Compound	Symmetry	Theory	Mean electronic relative permittivity	Mean lattice thermal conductivity at 300 K [W/(m K)]	Mean lattice thermal conductivity at 300 K with a single isotope of each element [W/(m K)]	Long-wavelength refractive index (mean over directions)	Birefringence (extraordinary less ordinary index)
MgBe3Se4	P-43m	PBEsol	5.793	27.45	32.17	2.407	0.000